At the PW91+SOC level, Nb2CAs MAX phase (P63/mmc) shows a density of states within about 0.4 eV of the Fermi level of 0.353 states/eV per atom. At the revPBE level, a Pb_Hf center (next to 3 C and 3 N) in Hf2CrCN2 (P3m1) (12.5% Pb) shows a density of states within about 0.4 eV of the Fermi level of 0.229 states/eV per atom, a spin polarisation near the Fermi level of -17.12 %, a net spin moment of the cell of 9.358 μB and a largest spin moment on one atom of 2.457 μB. At the DFT (r2SCAN) level, an In_Sn center in Sn2AuPt (P-3m1) (1 in 18) shows a density of states within about 0.4 eV of the Fermi level of 0.390 states/eV per atom. According to DFT (PBEsol), an Al_Si center in CaF2-type cobalt disilicide (1 in 16) has a density of states within about 0.4 eV of the Fermi level of 0.397 states/eV per atom. At the DFT (PBE) level, MoCrCN (P3m1) (remark: doubtful) shows a density of states within about 0.4 eV of the Fermi level of 0.484 states/eV per atom. At the DFT (r2SCAN) level, RuCoAl2 (P4/mmm) (remark: doubtful) shows a density of states within about 0.4 eV of the Fermi level of 0.464 states/eV per atom. According to AM05, C15b SnCu4Mg has a density of states within about 0.4 eV of the Fermi level of 0.192 states/eV per atom. At the DFT (PBEsol) level, a neutral Li interstitial in Si2CGe (P-4m2) (32-atom cell) shows a density of states within about 0.4 eV of the Fermi level of 0.185 states/eV per atom.